DFT results

When the Zr6Na2C5(0001) surface in P-3m1 is calculated with r2SCAN+rVV10, the surface formation energy is 0.38 J m⁻².